reaction AlH3(N(CH3)3)(g) + 1/2 [RhCl3]2(g) → Rh(s) + AlCl3(g) + N(CH3)3(g) + 3/2 H2(g) | r²SCAN+rVV10//rev-vdW-DF2 (remark: this method missed its lab check, putting depositions too far uphill) | reaction energy (electronic) -4.72 eV | Gibbs reaction energy at 200 °C, all gases at 1 bar each -5.91 eV | Gibbs reaction energy at 300 °C, all gases at 1 bar each -6.14 eV | Gibbs reaction energy at 400 °C, all gases at 1 bar each -6.37 eV